{"compound": "Sr2MgReO6", "space_group": "No. 87", "method": "r2SCAN meta-GGA", "CIE 1976 lightness": 44, "a*": 0.00, "CIELAB yellow-blue coordinate b*": -9, "CIE 1976 a,b chroma": 9}